Calculated properties

formula  system  method  remark  frozen-atom removal energy (to take neutral fragment of 1 Al and 1 Cl far away with every atom frozen) [eV]
initially clean Al(111) with 1.2 Cl atoms added per nm²  recoil ejection of AlCl from the surface, kick along the outward normal to the group fragment of 1 Al and 1 Cl as a whole, which has 6 Al-Al bonds to the surface and whose Al lies 2.18 Å below the highest atom, 0.83 nm² cell at 0 K  r²SCAN  this method missed its lab check on differences between elements' cohesive energies  2.43